Computed values

formula & symmetry & functional & optical absorption per unit volume of a small spherical particle in water between 400 and 700 nm [μm²/μm³] & optical absorption per unit volume of a small spherical particle in water between 700 and 1350 nm [μm²/μm³] \\
\hline
LaMgGa & Pnma & r²SCAN & 14 & 3.5 \\
cubic europium polonide & Fm$\bar{3}$m & r²SCAN+rVV10 & 4.6 & 4.1 \\
orthorhombic InMg$_{5}$Sn$_{2}$ & Immm & r²SCAN & 8.8 & 3.1 \\
Sc2ZnIn2 & Amm2 & r²SCAN & 15 & 6.3 \\
orthorhombic Ni$_{4}$ScSi & Cmmm & r²SCAN & 20 & 4.4 \\
TaPd2Ag & P4/mmm & r²SCAN & 18 & 4.5 \\
rhombohedral PdSiSr$_{2}$ & R3m & r²SCAN+rVV10 & 48 & 6.5 \\
NiPSe & Pmn21 & r²SCAN & 12 & 7.6 \\